Computed values

r2SCAN+rVV10//rev-vdW-DF2 run on the reaction SiH2Cl2* → SiHCl2* + H* on Si-terminated C54-TiSi2(111) precovered with 10.3 CH3 per nm², 1.36 nm² cell (remark: the same calculation in rev-vdW-DF2 missed its lab check on clean surfaces' barriers; the surface itself rearranges; the layer rearranges into a lower form than its reference; an adsorbed state may be short-lived; the layer has a lower arrangement that the search missed; counts from the reactant's rearranged layer; may include a further rebuilding of the surface; the barrier may be too low, as DFT didn't follow the whole path) finished: intrinsic activation energy of the surface step, from the adsorbed reactant = 1.94 eV
r2SCAN+rVV10//rev-vdW-DF2 run on elementary step HI* + * → H* + I* on Mo(321) with 6.3 I/nm² pre-adsorbed, slab cell with a surface area of 1.11 nm² (remark: the same calculation in rev-vdW-DF2 missed its lab check on clean surfaces' barriers; an adsorbed state may be short-lived) finished: intrinsic activation energy of the surface step, from the adsorbed reactant = 0.09 eV